Calculated properties

Crystal  Space group  Case  Method  Remark  Result
Σ53 (720)[001] symmetric tilt grain boundary in diamond-cubic Si  -  -  DFT-PBEsol  not checked against measurements  GB energy 0.515 J/m2
Mo(CH₂CHCH₂)₃(CH₂CHCH) on Mo(110)  -  -  rev-vdW-DF2  -  net Bader charge of the adsorbate -3.37 e; Δφ on adsorption at 1.75 nm² per adsorbate -0.93 eV; top harmonic vibrational frequency of the adsorbed species 3062 cm-1
bixbyite In2O3  Ia-3  Cu on In's site, S6-symmetric In site, charge +2, no free-carrier scattering, 1e20 defects/cm³  PBEsol (partly with r2SCAN force constants) + T-matrix and Boltzmann transport  the same calculation in r2SCAN missed its lab check on dopants that give free carriers; the defect's scattering is probably a little low; sensitive to a small gap between the defect's levels  average phonon-defect scattering rate at 0.5 THz 0.070 ns⁻¹; average phonon-defect scattering rate at 1 THz 0.87 ns⁻¹; average phonon-defect scattering rate at 1.5 THz 3.2 ns⁻¹; average phonon-defect scattering rate at 2 THz 7.9 ns⁻¹; average phonon-defect scattering rate at 3 THz 45 ns⁻¹; average phonon-defect scattering rate at 4 THz 66 ns⁻¹
the reaction AlH3* + CuCl* → AlH3Cl* + Cu* on Al-terminated θ-CuAl2(001)  -  -  RPBE//rev-vdW-DF2  this method puts whole depositions too far uphill; the surface itself rearranges  reaction energy with each species adsorbed separately 0.02 eV
Cl⁺ fragment ion production via e⁻ + CoOCl → CoO + Cl⁺ + 2e⁻ in the gas phase  -  -  r2SCAN-D4//ωB97X-D3(BJ)  not checked against measurements  thermochemical threshold at 0 K 17.27 eV
gas-phase ion-pair formation e⁻ + 4-ClC6H4NH2 → C6H4Cl⁺ (SMILES Clc1cc[c]cc1) + NH2⁻ + e⁻  -  parent molecule: 4-chloroaniline  B2GP-PLYP-D3(BJ)//ωB97X-D3(BJ)  not checked against measurements  thermochemical threshold at 0 K 12.25 eV
gas-phase reaction Al(CH3CH(CH2)CH3)Br2 → Al(CH3CH(CH2)CH3)Br + Br  -  -  rev-vdW-DF2//PBE0-D3(BJ)  not checked against measurements  heat of reaction, ΔH, at 298 K 404.0 kJ/mol
bare cubic TaN(100), distorted  -  B atom (in B2H6; bonded to 4 H, and to Ta of the surface) of reacted B2H6 (rearranged), coverage 0.65 per nm²  r2SCAN on r2SCAN+rVV10 geometries  the thin slab distorts; the surface is metastable, as it has a lower form; other products may be lower  Bader charge on B in the ground state 1.77 e; Bader charge of B with the core hole (hole charge included) -0.06 e; gain in QTAIM electron population of the adsorbate due to the core hole (exaggerates the charge transfer) 0.50
Zr on the Al sublattice at the Σ9 (221)[11̄0] symmetric tilt GB of CsCl-ordered NiAl  -  substitutional at an Al site 2.3 Å from the GB plane, one solute per 0.74 nm²  DFT (r2SCAN)  not checked against measurements  energy change on moving the solute from a substitutional site in bulk NiAl to the segregation site -0.54 eV
amorphous InGaZnO_x (In/Ga/Zn molar ratio 1/3/2)  -  O atom (neighbours Ga at 1.81 Å (which has 4 O), In at 2.11 Å (5 O), In at 2.24 Å (6 O)), pristine structure from quench run 4, 1 eV line broadening, absolute energy scale set by the measured peak of ZnO  r2SCAN with a full core hole  not checked against measurements; a learned potential made the glass  X-ray absorption cross-section σ at O K-edge peak 1 of 4 1.05 Mb; peak absorption cross section at the oxygen K edge (2nd peak out of 4) 0.68 Mb; O K-edge NEXAFS cross section at the 3rd of 4 maxima 0.72 Mb; cross section at the 4th of 4 maxima in the O K-edge XANES 0.44 Mb
the reaction CH3CH* → CH2CH* + H* on Al-terminated Al3Ti(110)  -  -  optB88-vdW//rev-vdW-DF2  the same calculation in rev-vdW-DF2 missed its lab check  transition-state energy relative to the adsorbed reactant 1.13 eV
pristine (100) surface of TiN  -  reaction Mo(cht)(CO)3 → MoC10H8O3* (in which its C bonds to the surface's N; Mo(cht)(CO)3 = tricarbonyl(cycloheptatriene)molybdenum), slab cell with a surface area of 1.16 nm²  r2SCAN+rVV10  this method missed its lab check on barriers; the adsorbed molecule has a nearly broken bond  activation barrier relative to the adsorbed state 1.29 eV
hydroxyl-covered wurtzite-type ZnO(0001) bearing 5.6 bridge-bonded OH groups per square nanometer  -  O atom (in C2H5O; bonded to C, and to Zn of the surface; accepting 2 H bonds from O) of reacted EtOH (split into C2H5O (on Zn) and H (on O)), at a coverage of 0.92/nm²  PBEsol ΔSCF on r2SCAN+rVV10 geometries  the slab has an unscreened polarization field; the slab's own field lowers the top's lines by roughly 0.2 eV against the substrate's; other products may be lower  binding energy Eb of the oxygen 1s level with respect to the vacuum level of the surface without adsorbates (calibrated to one measured line) 534.16 eV; O 1s binding energy shift relative to the substrate peak 0.63 eV
Ni3 Si5 Y2  Ibam, no. 72  relaxed using the r2SCAN functional, c the shortest axis and b the longest  HSE06 + Boltzmann transport with a constant mean free path  the same calculation in r2SCAN missed its lab check  ordinary low-field Hall coefficient RH for B ∥ a at 295 K (negative for electrons) 3.42 ×10⁻¹⁰ m³/C; ordinary low-field Hall coefficient RH for B ∥ b at 295 K (negative for electrons) 8.60 ×10⁻¹⁰ m³/C; normal Hall coefficient at 295 K in a weak magnetic field parallel to c (negative for n-type conduction) 12.1 ×10⁻¹⁰ m³/C; directional mean of the ordinary Hall coefficient for ωcτ ≪ 1 at 295 K (RH < 0 for electrons) 8.04 ×10⁻¹⁰ m³/C
amorphous InGaZnO_x (In/Ga/Zn molar ratio 1/1/4)  -  Ga atom (bonded to 4 O; 3.92 Å from the defect) at an O vacancy (charge 0; the missing O was bonded to 1 In, 1 Ga and 1 Zn; nearest metals Ga at 1.4 Å, In at 1.8 Å, Zn at 2.5 Å, In at 3.5 Å and In at 3.5 Å)  DFT (r2SCAN)  such values missed their lab check; a learned potential made the glass; the sign means little, as η is near 1  ⁷¹Ga quadrupole coupling C_Q (eQV_zz/h) 12.0 MHz; asymmetry parameter η of the electric field gradient tensor 0.92
gaseous Mo(MeCp)(NO)⁻  -  quartet, anion of: (methylcyclopentadienyl)(nitrosyl)molybdenum  ωB97X-D3(BJ)  -  shortest centre–ligand Mo–C bond distance 2.433 Å; longest Mo(center)–C(ligand) distance 2.476 Å; Mo–N separation 1.749 Å; MeCp-Mo-N angle 148 degrees
4-atom copper cluster supported on monolayer PtSe₂ in the 1T phase  -  minimum-energy configuration found, non-reacted with the surface  r2SCAN+rVV10  this method missed its lab check  Eb = [n E_adatom/slab − E_cluster/slab − (n − 1) E_slab]/n 0.43 eV; ΔE per atom relative to bulk metal 1.58 eV; average binding energy per atom of the supported cluster, free-atom reference (positive = bound) 2.56 eV; fragmentation energy into adsorbed clusters of 2 and 2 atoms 1.26 eV
amorphous oxide of In and Zn in the atomic ratio 2:1  -  O atom (bonded to 2 In and 1 Zn; 3.98 Å from the defect) at an O vacancy holding one H (charge -1; as H on metal; the missing O was bonded to 3 In; nearest metals In at 1.5 Å, In at 2.1 Å, In at 2.4 Å, Zn at 2.4 Å and In at 3.6 Å)  HSE06 on r2SCAN geometries  such values missed their lab check; a learned potential made the glass; it may ionize in a larger cell; metals trap two of the electrons, and in HSE06 such forms are almost never as stable as charge +1; includes a lasting rearrangement of the glass  NQCC C_Q for ¹⁷O -3.94 MHz
bare W(110) versus amorphous Si3N4 with 4.3 NH2 and 4.3 NH per nm²  -  initial uptake of MoCl5 after the inhibitor 1-hexene (100 Pa; a layer with a one-molecule gap in each cell wherever it stays), precursor at 10 Pa  transition-state theory on optB88-vdW//r2SCAN+rVV10 (no better than guessing on published processes)  r2SCAN+rVV10 missed its lab check on sticking probabilities; first steps on ideal surfaces, not a film's selectivity; one patch of a glass that a learned potential made; the limits are for a further step that takes 1 s or no time; the slab has a lower form; this approach missed its lab check on selectivity; uptake on Si3N4 may be too high; uptake on W(110) is rough  minimum log10 ratio of the uptake rate on W(110) to that on Si₃N₄ at 550 °C -2.5; upper bound for the uptake rate on W(110) relative to that on Si₃N₄, as log10, at 550 °C 0.4
the reaction Al(C2H5)I* → AlI* + C2H5* on Al-terminated γ-TiAl(110)  -  -  harmonic transition-state theory on rev-vdW-DF2  this method missed its lab check on barriers  decadic logarithm of the forward rate coefficient in s⁻¹ at 200 °C 8.3; decadic logarithm of the forward rate coefficient in s⁻¹ at 300 °C 9.0; decadic logarithm of the forward rate coefficient in s⁻¹ at 400 °C 9.4; log10 of the reverse rate constant in s⁻¹ at 300 °C, per site at unit coverages 11.7
the aqueous cleavage of the Si-N bond of Si(NH2)3-NH2 (a cluster model of silicon nitride) by NH2OH (by its O)  -  3 further explicit waters, etchant at 1 mol/L, associative path  r2SCAN-D4/SMD//B3LYP-D4  this method missed its lab check; the change with temperature is unreliable; ωB97M-V's Si-N barriers are far below those from measured etch rates  log10(k_Eyring/s⁻¹) per bond at 80 °C with 1 mol/L etchant 3.8
the reaction PtF5* → PtF4* + F* on Si-terminated PtSi(011) (axes b < a < c)  -  -  optB88-vdW//rev-vdW-DF2  this method puts whole depositions too far uphill  reaction energy with each species adsorbed separately -3.01 eV
the gas-phase dissociation AlH2(NMe2) → AlH2 + NMe2  -  -  r2SCAN-D4//ωB97X-D3(BJ)  not checked against measurements  BDE(0 K) 3.77 eV
4H-SiC  -  carbon self-interstitial (Cᵢ), 4H polytype, charge 0, spin 1, about Cs symmetry, nucleus: Si with 4 C at 1.78 to 1.88 Å, 1.78 Å from the atom with the most spin, mean of 2 alike  r2SCAN on HSE06 geometries  the isotropic part lacks core polarization  ²⁹Si isotropic hyperfine coupling constant -43.7 MHz; ²⁹Si anisotropic hyperfine parameter b (with A∥ = a + 2b) -3.74 MHz
amorphous Ta₂O₅ with 4.7 OH/nm²  -  reaction O-H* + Hf(NMe2)4 → O-Hf(NMe2)3* + HNMe2 (Hf(NMe2)4 = tetrakis(dimethylamido)hafnium) at a full inhibitor layer of (dimethylamino)trimethylsilane (bound by SiMe3(NMe2) + H* → SiC3H9* + C2H7N; 3.9 per nm²), cell footprint 1.27 nm², gas pressure set to 10 Pa  transition-state theory on rev-vdW-DF2//r2SCAN+rVV10  not checked against measurements; from a constrained structure, not a true saddle; one patch of a glass that a learned potential made; the final products' energy is unknown; the slab has a lower form; with estimated vibrations  log10 of the site-normalized net reaction rate in s⁻¹ at 150 °C, with competing channels neglected -69.1; log10 of the site-normalized net reaction rate in s⁻¹ at 250 °C, with competing channels neglected -57.2; log10 of the site-normalized net reaction rate in s⁻¹ at 350 °C, with competing channels neglected -49.1
reaction ZnCl₂(g) + SiH₂Cl₂(g) → Zn(SiHCl₂)Cl(g) + HCl(g)  -  -  transition-state theory with Eckart tunneling on CCSD(T)//ωB97X-D3(BJ)  not checked against measurements; its basis overbinds saddles with such heavy atoms, so the barrier is probably too low  log10 of the high-pressure-limit rate constant (cm³ molecule⁻¹ s⁻¹) at 100 °C -36.8; log10 of the high-pressure-limit rate constant (cm³ molecule⁻¹ s⁻¹) at 200 °C -31.8; log10 of the high-pressure-limit rate constant (cm³ molecule⁻¹ s⁻¹) at 300 °C -28.5; log10 of the high-pressure-limit rate constant (cm³ molecule⁻¹ s⁻¹) at 400 °C -26.2
one Rh adatom on freestanding perfect h-BN monolayer with the in-plane lattice expanded by 6% biaxially  -  adsorbed state, 72-atom supercell of the sheet  r2SCAN+rVV10  -  highest occupied molecular orbital (HOMO) energy with respect to the vacuum on the atom's side of the sheet -4.49 eV; bottom empty electronic level, measured from the vacuum level on the side where the atom sits -3.30 eV
freestanding HfO₂ membrane with (001) faces and 2 cation layers, derived from the polar oIII polymorph (Pca2_1)  -  polar c axis, bare surfaces, positive and negative faces defined by the polarization before relaxation  r2SCAN+rVV10  not checked against measurements; the film left that phase as it relaxed, and what it became depends on the search  average bond length of 2-fold coordinated O at the positive polar surface 2.00 Å; average Bader charge on O atoms bonded to 2 cations at the positively polarized surface -1.28 e; average bond length of 3-fold coordinated O at the positive polar surface 2.07 Å; average Bader charge on O atoms bonded to 3 cations at the positively polarized surface -1.30 e
polar orthorhombic (Pca21) ZrO2 with Gd on 12.5% of the cation sites and compensating vacancies on 3.12% of the O sites  -  (001) film at 0% biaxial strain, one quasi-random Zr28Gd4O62 cell, single domain, axis 1 the long one and 3 along the polarization as counted from fluorite  r2SCAN+rVV10  not checked against measurements; a more distorted form of the stress-free polar phase is lower  C11 333 GPa; C22 360 GPa; C33 373 GPa; C23 134 GPa; C13 121 GPa; C12 142 GPa
one Pb atom on free-standing graphene with a 555-777 divacancy  -  -  RPBE on r2SCAN+rVV10 geometries  the same calculation in r2SCAN+rVV10 missed its lab check  Eb at the lowest-energy site, relative to the free atom (positive = bound) 1.52 eV; saddle-point energy for passing through, measured from the free-atom limit 7.22 eV; ΔE at the most stable site, relative to an adatom on the defect-free sheet -1.55 eV; relative energy of the pass-through transition state (zero: adatom on pristine sheet) 7.20 eV
gas-phase reaction TaCl5(CO) → TaCl5 + CO  -  -  a collision-limit estimate on PBE0-D3(BJ)  not checked against measurements  upper limit of log10 k∞ (k∞ in s⁻¹) at 200 °C 12.9
methylated a-SiO₂ representing SiOCH, with surface densities of 2.8 nm⁻² for Si-CH₃ and 1.4 nm⁻² for OH  -  reaction [C5H9O2]* + Ru(tmm)(CO)3 → [C5H9O2]Ru(tmm)(CO)2* + CO (Ru(tmm)(CO)3 = tricarbonyl(trimethylenemethane)ruthenium) at a full inhibitor layer of pivalic acid (bound by tBuCOOH + OH* → C5H9O2* + H2O; 0.7 per nm²), slab cell with a surface area of 1.45 nm²  r2SCAN+rVV10  not checked against measurements; an unconfirmed saddle; one patch of a glass that a learned potential made; the slab may have a lower form  ΔE‡ relative to the separated reactants 1.63 eV; activation barrier relative to the adsorbed state 2.18 eV